Al4Sb3As (P-43m)
functional: LDA
electron effective mass: 0.17 m0